[DFT-r2SCAN] Ta5Sc5Ge6 (Pm), neutral Ge vacancy defect (Vac_Ge) (site 1 of 6), 32-atom cell: average nearest-neighbor outward relaxation at the defect site = -0.004 Å, largest displacement magnitude among host-lattice atoms = 0.392 Å
[DFT (LDA)] Sn2GeSi (11-20) surface (R3m), 8.4 Å film, hydrogen-capped: nucleus-to-nucleus film thickness excluding hydrogen atoms = 6.732 Å, smallest separation between two non-hydrogen atoms = 2.403 Å
[DFT-r2SCAN] Al (Fm-3m): D(E) averaged from about 0.4 eV below to about 0.4 eV above E_F = 0.353 states/eV per atom
[DFT-r2SCAN] GaIn3Sb4 (010) surface (Cm), 4.6 Å film: CBM depth below vacuum = 3.81 eV